First-principles data

AM05 predicts that Na2CdSiSeS3 (Cm) has a hole mass (harmonic mean over directions) of 0.971 m_e and an energy of mixing from Na2CdSiSe4 and Na2CdSiS4 in the I-42m structure of 2.994 meV/atom.
vdW-DF2 gives AlMg2NaSe4 (I-42m) (remark: doubtful) a hole mass (harmonic mean over directions) of 1.908 m_e.